Calculated properties

| compound | case | functional | remark | S-N distance (min.) [Å] |
|---|---|---|---|---|
| gaseous S(NMe2)2⁻ | doublet, in loosely held pieces, anion of: bis(dimethylamido)sulfur | ωB97X-D3(BJ) | the ion is at best metastable | 1.766 |